Calculated properties

compound & space group & functional & result \\
\hline
In6BiSb2Se3 & C2/m & DFT-PBEsol & average bond length from Sb to its 6 closest atoms 2.957 Å; average bond length from Bi to its 6 closest atoms 3.008 Å \\
monoclinic Pt$_6$Zn$_2$PbSb$_3$ & Pm & DFT-r2SCAN & average bond length from Sb to its 6 closest atoms 2.721 Å; average bond length from Pb to its 6 closest atoms 2.814 Å \\
BiSbP2Te6 & Cm & r2SCAN+D3(BJ) & average bond length from Sb to its 6 closest atoms 3.046 Å; average bond length from Bi to its 6 closest atoms 3.119 Å \\
monoclinic Sr$_2$SbAsO$_6$ & C2/m & DFT-HSE06 & average bond length from Sb to its 6 closest atoms 1.995 Å; average bond length from As to its 6 closest atoms 2.110 Å \\
monoclinic Sc$_4$BiSbS$_2$ & C2/c & DFT-r2SCAN & average bond length from Sb to its 6 closest atoms 2.917 Å; average bond length from Bi to its 6 closest atoms 2.952 Å \\
monoclinic SbPTe$_3$ & C2/m & r2SCAN+D3(BJ) & average bond length from Sb to its 6 closest atoms 3.039 Å \\